[r²SCAN] Sc₂Mn₁₂Si₇ [P-6] (remark: metallic, and in good metals electrons carry most of the heat): bulk over shear modulus = 1.30, longitudinal sound speed = 5.78 km/s, transverse sound speed = 3.56 km/s, mean sound speed = 3.93 km/s, Debye temperature = 485 K, minimum lattice thermal conductivity = 1.2 W/(m K)
[r²SCAN] YCuZnP₂ [P3m1]: bulk over shear modulus = 1.84, longitudinal sound speed = 5.70 km/s, transverse sound speed = 3.20 km/s, mean sound speed = 3.56 km/s, Debye temperature = 406 K, minimum lattice thermal conductivity = 0.99 W/(m K)
[r²SCAN] PbBPO5 [P3121]: bulk over shear modulus = 2.05, longitudinal sound speed = 5.41 km/s, transverse sound speed = 2.94 km/s, mean sound speed = 3.28 km/s, Debye temperature = 428 K, minimum lattice thermal conductivity = 1.2 W/(m K)
[r²SCAN] SrBi₂Mo₄O₁₆ [C2/c]: bulk over shear modulus = 1.83, longitudinal sound speed = 3.78 km/s, transverse sound speed = 2.12 km/s, mean sound speed = 2.36 km/s, Debye temperature = 292 K, minimum lattice thermal conductivity = 0.77 W/(m K)
[r²SCAN] BaCu3Se3 [Pm-3n] (remark: metallic, and in good metals electrons carry most of the heat): bulk over shear modulus = 9.23, longitudinal sound speed = 3.53 km/s, transverse sound speed = 1.09 km/s, mean sound speed = 1.24 km/s, Debye temperature = 131 K, minimum lattice thermal conductivity = 0.40 W/(m K)
[r²SCAN] 6H-BaTcO3 [P63/mmc]: bulk over shear modulus = 1.89, longitudinal sound speed = 5.88 km/s, transverse sound speed = 3.27 km/s, mean sound speed = 3.64 km/s, Debye temperature = 455 K, minimum lattice thermal conductivity = 1.2 W/(m K)
[r²SCAN] Ti₂TaW₂Mo₄ [C2/m] (remark: metallic, and in good metals electrons carry most of the heat): bulk over shear modulus = 2.57, longitudinal sound speed = 5.39 km/s, transverse sound speed = 2.73 km/s, mean sound speed = 3.06 km/s, Debye temperature = 361 K, minimum lattice thermal conductivity = 0.95 W/(m K)
[r²SCAN] YPt₂In₃ [P6/mmm] (remark: metallic, and in good metals electrons carry most of the heat): bulk over shear modulus = 2.58, longitudinal sound speed = 3.99 km/s, transverse sound speed = 2.01 km/s, mean sound speed = 2.26 km/s, Debye temperature = 243 K, minimum lattice thermal conductivity = 0.58 W/(m K)